{"compound": "methylated amorphous SiO2 (a model of SiOCH), with 2.8 Si-CH3 and 1.4 OH per nm²", "system": "reaction O-H* + SiH2(NEt2)2 → O-SiH2(NEt2)* + HNEt2 (SiH2(NEt2)2 = bis(diethylamino)silane) at a full inhibitor layer of (dimethylamino)trimethylsilane (bound by SiMe3(NMe2) + H* → SiC3H9* + C2H7N; 0.7 per nm²), 1.45 nm² cell", "method": "r2SCAN+rVV10", "remark": "not checked against measurements; a higher saddle may lie on the way; an unconfirmed saddle; one patch of a glass that a learned potential made; the slab may have a lower form", "saddle-point energy relative to the isolated reactants [eV]": 0.29, "reaction barrier from the adsorbed state [eV]": 1.05, "ΔE_TS, inhibited minus uninhibited surface, each at its best site [eV]": 0.88}